| crystal | symmetry | method | DOS(EF) [per eV per atom] |
|---|---|---|---|
| La₁₂AgAl₃ | P4/mmm | r2SCAN | 1.27 |
| Sc3AsSe2 | Immm | r2SCAN | 0.49 |
| SrGeBi | Cmcm | r2SCAN+rVV10 | 0.39 |
| W₂Rh₃Ir₃ | Amm2 | r2SCAN | 0.63 |
| CrNiAl₁₂ | Amm2 | r2SCAN | 0.30 |
| Nb₂NiTe₆ | C2/m | r2SCAN+rVV10 | 0.27 |
| Sr₂Ni₃PdSb₄ | P4̄m2 | r2SCAN | 0.56 |
| KIrIn3 | Pm-3m | r2SCAN | 0.60 |
| NaTl3Sb2Te6 | C2/m | r2SCAN+rVV10 | 0.44 |
| NbFe₂B | Cmcm | r2SCAN | 0.62 |
| Na₂Mn₂TaSe₆ | C2/m | r2SCAN | 0.14 |
| La₂Cu₄GaAl | P3̄m1 | r2SCAN | 0.69 |
| HfMnAs₂ | P6̄m2 | r2SCAN | 0.48 |
| ZrRhCuGa | F4̄3m | r2SCAN | 0.64 |
| Ag3Ga2Al2 | C2/m | r2SCAN | 0.21 |
| ScZn₂Si | P4/mmm | r2SCAN | 0.25 |
| BaRh₂SnP | I4mm | r2SCAN | 0.40 |
| Fe₂NiPt₃ | P4/mmm | r2SCAN | 0.93 |
| La8P4Se3 | C2/m | r2SCAN+rVV10 | 0.53 |
| Ba₂Zn₂Ga₃ | C2/m | r2SCAN | 0.56 |
| FeNi | Fd-3m | r2SCAN | 0.83 |
| Sr2Zn2Ga | C2/c | r2SCAN | 0.48 |
| La₂NiCuZn₄ | Amm2 | r2SCAN | 0.35 |
| V4SiAs2 | I4/mcm | r2SCAN | 0.60 |